Relaxed structures from a DFT study of interstitial H in amorphous Ga-Sn-Zn oxide (Ga:Sn:Zn = 1:2:4)

They can include metastable forms and reference structures, such as a clean host or a free molecule. Learned potentials proposed many of the starting structures, and made any amorphous part.

A periodic cell (Ga10HO95Sn20Zn40, charge +1), relaxed in HSE06:
166
Lattice="12.7109 0 0 0 12.7109 0 0 0 12.7109" pbc="T T T"
Zn 1.736 3.181 0.059
O 9.48 0.484 0.248
O 1.754 11.368 0.29
Zn 11.399 0.475 0.414
O 12.497 3.654 0.366
O 11.46 11.116 0.438
O 4.276 7.528 0.484
Ga 3.371 9.208 0.453
O 1.321 6.157 0.583
O 6.968 12.209 0.556
Zn 5.694 1.142 0.797
Ga 2.087 0.34 0.966
Zn 3.148 5.848 1.07
O 0.266 0.816 1.304
O 5.775 3.065 1.278
O 9.857 8.352 1.29
O 8.559 4.367 1.416
Sn 0.304 10.198 1.396
Ga 10.073 10.18 1.442
O 11.257 6.139 1.459
O 1.822 8.935 1.545
Sn 5.658 10.975 1.546
O 6.532 6.593 1.621
O 4.443 12.587 1.611
Zn 8.309 7.272 1.69
Sn 0.221 5.012 1.786
Zn 8.431 0.119 1.866
O 2.028 3.927 1.907
O 6.782 9.304 1.902
O 4.173 9.668 2.235
Sn 7.253 3.354 2.547
Sn 5.226 7.879 2.467
Ga 9.885 4.968 2.634
O 2.312 1.005 2.708
O 7.245 1.381 2.704
O 11.573 9.618 2.651
O 9.138 11.2 2.704
O 3.786 6.452 2.872
O 1.047 11.306 2.917
Zn 11.129 7.768 3.01
O 11.421 4.045 3.063
Sn 0.362 0.54 3.291
O 9.421 6.615 3.335
O 11.087 0.642 3.42
Ga 2.322 2.849 3.384
Zn 2.491 9.904 3.373
Zn 3.95 0.254 3.451
Zn 7.665 10.01 3.516
O 0.653 5.914 3.603
O 6.17 11.452 3.603
O 8.94 3.57 3.824
Zn 10.539 2.384 3.994
O 0.634 2.469 4.066
O 3.97 2.179 4.226
O 6.329 4.11 4.186
O 5.74 8.463 4.332
Zn 10.023 11.967 4.347
Zn 6.732 0.441 4.394
Sn 2.473 6.431 4.418
Zn 0.004 4.216 4.643
O 2.631 4.376 4.589
O 3.485 11.384 4.554
O 2.83 8.441 4.702
O 8.56 0.379 4.957
Sn 4.542 3.962 5.035
O 8.579 9.398 5.042
Zn 5.187 10.341 5
Zn 9.352 7.566 5.11
O 11.309 8.02 5.137
O 0.746 0.088 5.227
Zn 7.982 4.356 5.339
O 4.368 5.936 5.642
Zn 5.988 7.025 5.571
H 3.434 1.317 5.709
O 7.899 6.21 5.714
Zn 11.694 9.791 5.918
O 0.96 10.036 6.011
O 10.656 1.899 6.077
Sn 2.198 11.676 6.077
O 10.912 11.674 6.103
O 6.416 1.434 6.214
O 1.405 6.833 6.194
O 11.939 4.718 6.322
Zn 12.115 6.673 6.252
O 3.432 0.763 6.528
Sn 8.487 1.491 6.546
Sn 12.17 0.648 6.677
Sn 2.263 8.622 6.675
Ga 7.842 9.407 6.703
O 6.202 10.481 6.717
O 8.661 3.425 6.919
O 4.462 3.55 6.937
Zn 10.606 3.562 7.219
O 3.379 10.443 7.184
O 9.329 7.938 7.256
O 6.687 7.99 7.259
O 0.549 2.187 7.376
Sn 4.971 1.778 7.642
Zn 3.752 5.656 7.584
Sn 8.028 6.532 7.707
O 1.132 12.243 7.733
Zn 0.459 4.034 7.821
O 3.705 7.688 7.776
Zn 5.15 9.046 7.77
O 6.459 5.394 7.936
O 8.498 0.192 7.993
O 11.358 10.013 8.051
Zn 1.972 1.304 8.229
O 8.485 10.279 8.185
Sn 10.012 11.536 8.221
O 11.721 6.85 8.343
Zn 6.971 11.572 8.322
O 11.294 0.341 8.432
O 1.859 5.176 8.427
O 1.403 8.814 8.548
Zn 0.46 10.536 8.563
Zn 10.507 8.426 8.739
O 5.493 0.112 8.799
Zn 0.858 6.913 8.848
Zn 3.972 11.373 8.868
O 6.324 2.62 9.048
O 3.491 1.984 9.068
O 11.453 3.994 9.06
O 8.956 5.771 9.249
Ga 10.756 5.692 9.44
O 4.282 5.114 9.486
Sn 6.135 4.508 9.577
O 4.63 9.639 9.57
Zn 3.043 8.4 9.725
Ga 6.34 1.131 10.207
O 2.881 12.093 10.231
Zn 11.808 0.081 10.266
O 10.057 11.588 10.341
Sn 2.518 4.915 10.375
O 1.986 6.827 10.506
O 0.137 11.108 10.464
O 6.911 11.168 10.464
O 1.112 3.574 10.731
O 10.276 8.437 10.705
O 8.021 0.929 10.777
Zn 3.46 1.157 10.834
Ga 5.773 9.823 11.004
O 11.553 5.82 11.127
Sn 11.83 3.66 11.207
O 6.628 8.212 11.181
Ga 1.833 10.999 11.212
O 11.511 1.605 11.331
Zn 11.221 10.127 11.314
O 9.802 3.722 11.41
O 6.532 4.859 11.474
Zn 8.467 8.539 11.505
O 2.42 9.245 11.484
O 5.277 1.695 11.574
Zn 9.465 1.908 11.551
Sn 8.398 11.868 11.655
Zn 1.211 7.662 12.148
O 3.412 4.522 12.155
Zn 8.479 4.846 12.181
Zn 5.088 3.628 12.333
O 8.857 6.707 12.378
Zn 6.033 6.883 12.429
O 2.611 1.536 12.462
Sn 10.82 7.232 12.473
O 12.29 8.642 12.493
O 8.944 10.207 12.527
O 4.817 10.298 12.501

A periodic cell (Ga10HO95Sn20Zn40, charge -1), relaxed in r2SCAN:
166
Lattice="12.7109 0 0 0 12.7109 0 0 0 12.7109" pbc="T T T"
Zn 1.725 3.115 0.07
O 9.529 0.49 0.307
O 1.859 11.307 0.281
Zn 11.455 0.477 0.439
O 12.486 3.619 0.359
O 4.257 7.571 0.416
Ga 3.345 9.261 0.408
O 11.471 11.107 0.449
O 1.353 6.117 0.539
O 6.98 12.275 0.586
Zn 5.734 1.244 0.937
Ga 2.241 0.261 1.031
Zn 3.187 5.84 1.022
O 0.344 0.735 1.303
O 5.678 3.151 1.343
O 8.732 4.184 1.343
O 9.88 8.361 1.277
O 11.32 6.18 1.436
Sn 0.324 10.167 1.387
O 6.562 6.741 1.454
O 1.815 8.859 1.487
Ga 10.074 10.193 1.473
Sn 5.639 11.042 1.532
O 4.389 12.637 1.609
Zn 8.36 7.249 1.663
Sn 0.247 4.994 1.77
Zn 8.441 0.208 1.921
O 2.047 3.89 1.894
O 6.776 9.398 1.9
O 4.14 9.714 2.205
Sn 5.235 7.931 2.403
O 7.231 1.507 2.646
Sn 7.182 3.56 2.625
Ga 9.904 4.894 2.638
O 11.585 9.606 2.672
O 9.138 11.244 2.724
O 2.333 0.955 2.767
O 3.846 6.434 2.813
O 1.097 11.255 2.911
O 11.495 4.041 3.03
H 6.862 5.222 2.98
Zn 11.16 7.731 2.968
Sn 0.389 0.519 3.309
O 9.455 6.593 3.291
O 11.099 0.626 3.423
Ga 2.371 2.823 3.382
Zn 2.503 9.899 3.416
Zn 7.643 10.071 3.523
Zn 3.998 0.284 3.554
O 0.694 5.903 3.587
O 6.162 11.562 3.603
O 9.05 3.618 3.887
O 4.038 2.181 4.12
Zn 10.501 2.336 4.055
O 0.674 2.45 4.08
O 5.752 8.501 4.296
Zn 6.679 0.642 4.364
Sn 2.53 6.375 4.382
Zn 9.993 11.997 4.385
Zn 0.016 4.184 4.622
O 2.672 4.336 4.601
O 3.508 11.386 4.579
O 6.448 3.487 4.661
O 2.86 8.388 4.663
O 8.545 0.506 4.918
O 8.575 9.402 5.024
Zn 5.215 10.405 5.01
Sn 4.578 3.848 5.129
Zn 9.359 7.558 5.065
O 11.317 7.984 5.132
O 0.774 0.054 5.248
Zn 8.038 4.331 5.403
Zn 5.992 7.036 5.509
O 4.436 5.883 5.623
O 7.901 6.211 5.662
Zn 11.708 9.773 5.896
O 0.964 9.99 5.94
O 10.714 1.87 6.091
O 10.884 11.635 6.106
Sn 2.233 11.658 6.142
Zn 12.135 6.625 6.23
O 1.424 6.76 6.166
O 6.344 1.265 6.345
O 12.002 4.664 6.327
Sn 8.394 1.493 6.604
Sn 2.245 8.56 6.644
Sn 12.205 0.605 6.727
Ga 7.834 9.413 6.695
O 6.215 10.511 6.715
O 8.712 3.409 7.01
O 4.318 3.49 7.031
O 3.465 0.301 7.144
O 3.382 10.262 7.125
Zn 10.665 3.499 7.227
O 9.32 7.936 7.228
O 6.653 7.994 7.22
O 0.644 2.071 7.507
Zn 3.789 5.623 7.583
Sn 4.859 1.703 7.727
Sn 8.006 6.529 7.67
Zn 5.104 9.064 7.733
Zn 0.553 3.932 7.787
O 3.704 7.628 7.795
O 1 12.102 7.76
O 6.457 5.344 7.872
O 8.477 0.155 8.02
O 11.329 9.964 8.052
O 8.456 10.246 8.213
Sn 9.996 11.506 8.235
O 11.706 6.817 8.313
Zn 2.009 1.092 8.444
O 1.879 5.139 8.414
Zn 6.943 11.573 8.366
O 11.239 0.349 8.461
O 1.362 8.739 8.528
Zn 0.419 10.432 8.605
Zn 10.481 8.38 8.74
Zn 3.941 11.496 8.719
Zn 0.838 6.842 8.871
O 5.536 0.131 8.96
O 11.495 3.964 9.038
O 6.348 2.624 9.06
O 3.456 2.125 9.226
O 8.934 5.767 9.234
Ga 10.742 5.642 9.407
O 4.338 5.198 9.507
O 4.598 9.738 9.517
Sn 6.177 4.515 9.573
Zn 3.047 8.383 9.678
O 2.809 12.184 10.143
Zn 11.791 0.072 10.277
Ga 6.397 1.186 10.273
Sn 2.562 4.855 10.353
O 10.064 11.564 10.368
O 2 6.79 10.496
O 0.126 11.101 10.485
O 6.966 11.156 10.484
O 10.26 8.448 10.697
O 8.087 0.964 10.821
O 1.139 3.527 10.751
Zn 3.531 1.183 10.902
Ga 5.751 9.863 10.952
O 11.578 5.818 11.08
O 6.623 8.242 11.089
Sn 11.853 3.641 11.181
Ga 1.854 11.03 11.17
O 9.808 3.738 11.317
Zn 11.225 10.121 11.325
O 11.524 1.585 11.359
O 2.43 9.259 11.404
O 6.565 4.904 11.483
Zn 8.45 8.558 11.517
O 5.337 1.728 11.653
Zn 9.479 1.956 11.693
Sn 8.415 11.887 11.696
Zn 1.249 7.648 12.137
O 3.439 4.513 12.151
Zn 8.511 4.827 12.219
Zn 5.122 3.654 12.349
Zn 5.994 6.903 12.307
O 8.876 6.702 12.353
Sn 10.844 7.228 12.439
O 12.319 8.646 12.448
O 2.637 1.496 12.506
O 4.811 10.35 12.466
O 8.936 10.208 12.566

A periodic cell (Ga10HO95Sn20Zn40, charge -1), relaxed in HSE06:
166
Lattice="12.7109 0 0 0 12.7109 0 0 0 12.7109" pbc="T T T"
Zn 1.774 3.207 0.048
O 9.491 0.501 0.267
O 12.541 3.702 0.321
O 1.748 11.374 0.277
Zn 11.399 0.476 0.431
Ga 3.362 9.247 0.445
O 1.414 6.168 0.539
O 4.275 7.576 0.45
O 11.444 11.12 0.459
O 6.978 12.26 0.574
Zn 5.73 1.23 0.917
Ga 2.043 0.341 0.99
Zn 3.22 5.847 1.054
O 9.847 8.37 1.237
O 0.232 0.815 1.35
O 5.709 3.136 1.315
O 8.74 4.182 1.361
O 11.416 6.307 1.395
Sn 0.296 10.197 1.396
O 6.571 6.75 1.482
O 1.82 8.945 1.533
Ga 10.053 10.184 1.468
Sn 5.644 11.045 1.555
Zn 8.402 7.167 1.663
O 4.456 12.642 1.652
Sn 0.272 5.068 1.75
Zn 8.427 0.181 1.885
O 2.061 3.938 1.895
O 6.763 9.409 1.908
O 4.16 9.711 2.228
Sn 5.254 7.942 2.427
Sn 7.177 3.551 2.606
O 11.562 9.596 2.648
O 2.288 0.975 2.716
O 7.28 1.518 2.655
Ga 9.902 4.825 2.691
O 9.121 11.232 2.727
O 3.874 6.455 2.845
O 11.556 4.136 2.94
Zn 11.2 7.707 2.932
O 1.033 11.298 2.919
H 6.908 5.205 2.983
Sn 0.354 0.552 3.343
O 9.494 6.555 3.276
Ga 2.352 2.849 3.369
Zn 2.483 9.91 3.4
Zn 3.933 0.29 3.518
O 11.081 0.559 3.489
Zn 7.626 10.05 3.539
O 0.724 5.948 3.578
O 6.198 11.559 3.648
O 9.061 3.592 3.916
O 3.999 2.188 4.103
O 0.681 2.453 4.087
Zn 10.149 2.048 4.218
O 5.772 8.497 4.309
Zn 6.729 0.644 4.359
Sn 2.532 6.385 4.385
Zn 9.984 11.89 4.405
O 6.412 3.482 4.63
Zn 12.631 4.153 4.576
O 2.681 4.357 4.591
O 3.484 11.393 4.574
O 2.861 8.392 4.67
O 8.627 0.624 4.923
Zn 9.376 7.551 5.049
O 8.586 9.402 5.034
Zn 5.208 10.427 5.031
Sn 4.554 3.834 5.122
O 11.326 7.975 5.125
O 0.762 0.062 5.268
Zn 7.987 4.308 5.408
Zn 5.996 7.025 5.52
O 4.447 5.861 5.635
O 7.919 6.195 5.664
Zn 11.724 9.747 5.918
O 0.978 9.995 5.95
O 10.871 11.605 6.133
Sn 2.229 11.663 6.138
O 10.687 1.828 6.194
Zn 12.16 6.615 6.208
O 1.444 6.783 6.179
O 11.989 4.655 6.31
O 6.366 1.243 6.351
Sn 2.27 8.578 6.638
Sn 12.203 0.586 6.748
Sn 8.374 1.483 6.681
Ga 7.851 9.384 6.707
O 6.229 10.48 6.737
O 4.338 3.446 7.012
O 8.697 3.395 7.008
O 3.465 0.31 7.107
O 3.393 10.281 7.114
Zn 10.659 3.501 7.239
O 9.322 7.928 7.221
O 6.673 7.968 7.232
O 0.616 2.074 7.502
Zn 3.774 5.636 7.568
Sn 4.864 1.674 7.714
Sn 8.028 6.514 7.66
Zn 0.546 3.942 7.777
O 3.713 7.642 7.779
Zn 5.128 9.044 7.755
O 1.017 12.11 7.757
O 6.494 5.33 7.885
O 8.488 0.113 8.031
O 11.343 9.95 8.068
O 8.481 10.225 8.216
Sn 10.011 11.476 8.247
O 11.727 6.822 8.306
Zn 2.022 1.13 8.382
O 1.889 5.141 8.401
Zn 6.952 11.533 8.389
O 11.255 0.301 8.47
O 1.396 8.76 8.521
Zn 0.43 10.441 8.605
Zn 10.482 8.366 8.738
Zn 3.932 11.484 8.721
Zn 0.869 6.859 8.822
O 5.537 0.112 8.939
O 6.341 2.606 9.047
O 11.505 3.971 9.041
O 3.477 2.082 9.21
O 8.978 5.781 9.204
Ga 10.773 5.652 9.405
O 4.334 5.175 9.483
O 4.606 9.723 9.532
Sn 6.16 4.489 9.555
Zn 3.052 8.406 9.685
O 2.832 12.137 10.172
Zn 11.803 0.07 10.284
Ga 6.369 1.172 10.261
Sn 2.563 4.888 10.34
O 10.055 11.568 10.37
O 2.012 6.809 10.472
O 0.131 11.098 10.481
O 6.954 11.15 10.49
O 1.144 3.57 10.709
O 10.26 8.452 10.704
O 8.061 0.951 10.795
Zn 3.505 1.152 10.9
Ga 5.74 9.865 10.979
O 11.582 5.834 11.079
O 6.624 8.256 11.119
Sn 11.871 3.658 11.178
Ga 1.844 11.019 11.193
O 11.537 1.599 11.348
O 9.837 3.733 11.309
Zn 11.223 10.133 11.329
O 6.576 4.862 11.446
O 2.438 9.264 11.452
O 5.312 1.709 11.637
Zn 9.491 1.938 11.598
Zn 8.455 8.56 11.553
Sn 8.402 11.89 11.683
O 3.449 4.519 12.125
Zn 1.241 7.665 12.114
Zn 8.539 4.811 12.214
Zn 5.134 3.644 12.326
O 8.897 6.683 12.349
Zn 6.014 6.929 12.342
Sn 10.853 7.26 12.42
O 12.328 8.682 12.437
O 2.571 1.519 12.475
O 4.807 10.349 12.495
O 8.924 10.23 12.559

A periodic cell (Ga10HO95Sn20Zn40, charge -1), relaxed in r2SCAN:
166
Lattice="12.7109 0 0 0 12.7109 0 0 0 12.7109" pbc="T T T"
Zn 1.769 3.14 0.025
O 9.497 0.498 0.248
O 1.835 11.278 0.3
Zn 11.424 0.478 0.398
O 12.529 3.624 0.363
O 11.46 11.094 0.44
O 4.263 7.579 0.542
Ga 3.29 9.255 0.468
O 6.944 12.273 0.54
O 1.31 6.213 0.621
Zn 5.631 1.215 0.779
Zn 3.158 5.856 0.826
Ga 2.19 0.26 1.013
O 0.31 0.734 1.283
O 5.666 3.116 1.305
O 9.86 8.341 1.309
O 8.559 4.405 1.409
Sn 0.301 10.156 1.402
O 11.28 6.122 1.466
Ga 10.059 10.179 1.458
Sn 5.617 11.06 1.516
O 1.819 8.896 1.632
O 4.368 12.643 1.605
Zn 8.35 7.193 1.677
Sn 0.25 4.979 1.791
O 6.543 6.636 1.759
Zn 8.437 0.155 1.854
O 2.06 3.915 1.883
O 6.787 9.412 1.86
O 4.146 9.738 2.246
Sn 5.297 8.035 2.425
Sn 7.215 3.394 2.505
O 7.225 1.408 2.644
Ga 9.905 4.932 2.632
O 11.556 9.614 2.679
O 9.124 11.232 2.703
O 2.308 0.956 2.758
O 3.859 6.334 2.831
O 1.046 11.275 2.921
O 11.425 3.987 3.048
H 4.512 5.632 2.983
Zn 11.133 7.751 3.007
Sn 0.352 0.519 3.293
Ga 2.359 2.818 3.347
O 9.462 6.587 3.348
O 11.064 0.621 3.408
Zn 2.451 9.88 3.432
Zn 3.97 0.283 3.544
Zn 7.648 10.069 3.511
O 0.656 5.859 3.638
O 6.151 11.505 3.58
O 8.927 3.56 3.818
O 4.099 2.216 4.007
Zn 10.439 2.315 4.048
O 0.663 2.454 4.049
O 6.318 4.208 4.145
Zn 6.691 0.508 4.345
O 5.731 8.539 4.328
Zn 9.982 11.969 4.369
Sn 2.439 6.326 4.537
Zn 12.653 4.131 4.65
O 2.663 4.308 4.59
O 3.479 11.369 4.561
O 2.842 8.325 4.663
O 8.547 0.466 4.918
O 8.585 9.432 5.015
Zn 5.181 10.413 5.026
Sn 4.577 3.843 5.077
Zn 9.363 7.584 5.097
O 11.321 8.017 5.131
O 0.717 0.047 5.234
Zn 7.982 4.391 5.306
Zn 5.993 7.038 5.494
O 4.41 5.901 5.566
O 7.886 6.252 5.639
Zn 11.725 9.786 5.911
O 0.993 9.992 5.944
O 6.309 1.451 6.093
O 10.645 1.893 6.082
O 10.871 11.634 6.1
Sn 2.213 11.691 6.129
O 1.352 6.809 6.245
O 11.923 4.69 6.321
Zn 12.063 6.651 6.267
Sn 8.343 1.513 6.572
Sn 12.147 0.612 6.701
Sn 2.277 8.58 6.678
Ga 7.837 9.417 6.683
O 6.218 10.52 6.698
O 3.369 0.474 6.917
O 8.633 3.458 6.9
O 4.372 3.503 6.961
O 3.395 10.322 7.15
Zn 10.586 3.532 7.226
O 9.307 7.93 7.214
O 6.652 8.014 7.205
O 0.557 2.108 7.429
Sn 4.832 1.678 7.632
Zn 4.263 5.64 7.652
Sn 7.97 6.52 7.662
Zn 0.48 3.952 7.797
O 6.383 5.375 7.843
O 3.751 7.615 7.767
Zn 5.125 9.071 7.751
O 0.99 12.131 7.758
O 8.422 0.136 7.955
O 11.331 9.973 8.048
O 8.453 10.23 8.218
Sn 9.975 11.51 8.216
Zn 1.974 1.174 8.303
O 11.759 6.864 8.322
O 11.202 0.363 8.448
O 1.867 5.085 8.371
Zn 6.922 11.527 8.378
O 1.415 8.752 8.562
Zn 0.429 10.436 8.603
Zn 10.461 8.387 8.735
O 6.358 2.429 8.782
Zn 0.936 6.794 8.784
Zn 3.921 11.394 8.801
O 5.434 0.021 8.861
O 11.436 3.972 9.042
O 3.405 2.099 9.165
O 8.994 5.84 9.202
Ga 10.79 5.694 9.403
O 4.477 4.982 9.519
Sn 6.489 4.374 9.618
O 4.598 9.635 9.566
Zn 3.082 8.307 9.719
Ga 6.352 1.161 10.137
Sn 2.644 4.724 10.218
O 2.819 12.103 10.191
Zn 11.793 0.063 10.254
O 10.046 11.563 10.343
O 2.088 6.702 10.464
O 0.109 11.082 10.488
O 6.923 11.13 10.476
O 1.123 3.507 10.715
O 10.258 8.444 10.707
O 8.034 0.932 10.755
Zn 3.472 1.16 10.846
Ga 5.73 9.835 11.013
O 11.603 5.83 11.096
Sn 11.853 3.648 11.195
Ga 1.83 10.97 11.193
O 11.49 1.587 11.322
O 6.604 8.259 11.283
Zn 11.2 10.115 11.323
O 5.307 1.722 11.544
O 9.822 3.756 11.467
Zn 8.45 8.537 11.534
O 2.391 9.191 11.465
Zn 9.435 1.948 11.553
Sn 8.392 11.875 11.657
O 6.449 5.086 11.822
Zn 1.183 7.561 11.992
O 3.377 4.446 12.125
Zn 8.382 4.843 12.135
Zn 5.159 3.692 12.259
O 8.878 6.698 12.383
Zn 5.996 6.837 12.448
O 2.641 1.478 12.493
Sn 10.834 7.21 12.466
O 12.324 8.614 12.478
O 4.742 10.35 12.49
O 8.94 10.214 12.556

A periodic cell (Ga10HO95Sn20Zn40, charge -1), relaxed in HSE06:
166
Lattice="12.7109 0 0 0 12.7109 0 0 0 12.7109" pbc="T T T"
Zn 1.8 3.24 0.035
O 9.478 0.542 0.175
Zn 11.38 0.47 0.348
O 1.735 11.371 0.28
O 12.54 3.67 0.377
Ga 3.342 9.313 0.441
O 1.355 6.184 0.492
O 4.318 7.644 0.51
O 11.443 11.1 0.492
O 6.972 12.3 0.53
Zn 5.667 1.172 0.63
Zn 3.199 5.957 0.78
Ga 1.972 0.362 0.965
O 9.72 8.386 1.079
O 5.902 3.016 1.214
O 0.177 0.811 1.334
O 11.286 6.142 1.366
Sn 0.281 10.122 1.376
O 8.615 4.475 1.473
Ga 10.069 10.125 1.489
Sn 5.654 11.101 1.547
O 1.867 8.956 1.568
O 4.511 0.001 1.678
Zn 8.464 7.065 1.711
Zn 8.515 0.084 1.797
Sn 0.272 5.083 1.773
O 6.585 6.674 1.757
O 6.791 9.451 1.809
O 2.027 3.975 1.905
O 4.178 9.771 2.242
Sn 5.336 8.076 2.379
Sn 7.334 3.358 2.517
O 11.565 9.423 2.593
O 2.24 0.938 2.705
Ga 10.023 4.933 2.677
O 9.129 11.172 2.744
O 7.552 1.417 2.775
O 3.868 6.429 2.796
O 0.955 11.248 2.915
H 4.491 5.723 3
O 11.643 4.237 3.106
Zn 11.611 7.583 3.22
Sn 0.268 0.481 3.321
Ga 2.269 2.849 3.337
O 0.67 6.438 3.318
O 9.618 6.622 3.347
Zn 2.467 9.921 3.401
Zn 3.898 0.335 3.515
O 10.976 0.507 3.461
Zn 7.635 9.979 3.517
O 6.231 11.477 3.615
O 9.045 3.587 3.821
O 3.979 2.297 3.975
O 0.67 2.351 4.076
O 6.355 4.061 4.15
Zn 6.835 0.455 4.33
Zn 9.898 1.895 4.322
O 5.808 8.554 4.272
Sn 2.337 6.439 4.417
O 2.611 4.456 4.503
Zn 9.921 11.851 4.452
O 3.467 11.394 4.558
O 2.889 8.372 4.675
Zn 12.201 3.584 4.863
Sn 4.519 3.909 5.006
O 8.617 9.427 5.038
Zn 5.181 10.439 5.023
Zn 9.426 7.583 5.071
O 8.598 0.64 5.225
O 11.373 7.984 5.242
O 0.686 12.688 5.24
Zn 8.026 4.343 5.296
Zn 6.057 7.039 5.428
O 4.506 5.894 5.534
O 7.93 6.197 5.639
O 11.078 2.08 5.92
O 0.993 9.944 5.941
O 6.057 1.276 5.988
Zn 11.732 9.755 6.014
Sn 2.174 11.633 6.122
O 10.838 11.611 6.148
O 1.369 6.813 6.182
Zn 12.093 6.575 6.349
O 11.9 4.652 6.422
Sn 12.202 0.614 6.725
Sn 2.285 8.552 6.677
Ga 7.852 9.366 6.695
O 6.214 10.461 6.709
O 8.665 3.317 6.845
O 3.249 0.424 6.926
Sn 7.827 1.536 6.905
O 4.377 3.48 6.879
O 9.295 7.899 7.23
O 6.659 7.964 7.172
O 3.374 10.302 7.152
Zn 10.572 3.412 7.322
Sn 4.684 1.637 7.56
O 0.601 2.037 7.598
Zn 4.325 5.654 7.613
Sn 7.981 6.484 7.647
Zn 5.135 9.031 7.743
O 3.755 7.609 7.757
O 0.923 12.054 7.752
Zn 0.492 3.9 7.853
O 6.401 5.383 7.941
O 8.325 0.049 8.034
O 11.295 9.966 8.079
O 8.467 10.185 8.218
Sn 9.942 11.513 8.171
O 11.101 0.423 8.376
O 6.496 2.219 8.444
O 1.784 5.129 8.443
O 11.723 6.864 8.372
Zn 6.871 11.424 8.414
Zn 1.956 1.01 8.452
O 1.417 8.738 8.553
Zn 0.389 10.387 8.642
Zn 10.405 8.389 8.778
Zn 3.889 11.363 8.813
O 5.363 12.703 8.815
Zn 0.885 6.824 8.871
O 3.437 2.071 9.135
O 11.429 3.92 9.102
O 8.991 5.718 9.135
Ga 10.776 5.647 9.409
O 4.433 4.969 9.479
O 4.629 9.639 9.57
Sn 6.424 4.316 9.66
Zn 3.094 8.345 9.711
Ga 6.34 1.147 10.011
O 2.722 12.161 10.131
Zn 11.738 0.102 10.172
Sn 2.636 4.813 10.25
O 10.02 11.61 10.295
O 2.132 6.775 10.489
O 0.059 11.117 10.486
O 6.886 11.192 10.473
O 7.998 0.991 10.714
O 10.247 8.47 10.739
O 1.159 3.573 10.76
Zn 3.47 1.184 10.853
Ga 5.741 9.869 11.037
O 11.61 5.835 11.073
Sn 11.875 3.672 11.231
Ga 1.771 11.028 11.191
O 11.519 1.605 11.295
O 6.65 8.334 11.324
Zn 11.134 10.165 11.347
O 5.31 1.721 11.43
Zn 9.45 1.967 11.47
O 9.846 3.763 11.479
O 2.411 9.283 11.454
Sn 8.38 11.945 11.6
O 6.487 5.131 11.776
Zn 8.479 8.6 11.76
Zn 1.205 7.647 12.01
O 3.452 4.49 12.13
Zn 8.41 4.824 12.165
Zn 5.224 3.72 12.269
O 8.896 6.649 12.328
Zn 6.1 6.877 12.45
Sn 10.834 7.225 12.429
O 2.61 1.525 12.488
O 12.33 8.651 12.463
O 4.757 10.435 12.498
O 8.966 10.359 12.544
